1. AlSiP3 in Pnma, no. 62, (001) facet, 9.1 Å film: HSE12s electron affinity 4.82 eV
2. okayamalite (Ca2B2SiO7), (100) facet, 3.5 Å film: HSE06 electron affinity 1.47 eV
3. HfTiS4 in C2/m, sheet, 1 layer: rVV10 electron affinity 5.77 eV
4. La3AgO6 in P2/m, no. 10, (110) facet, 12.7 Å film: HSEsol electron affinity 3.97 eV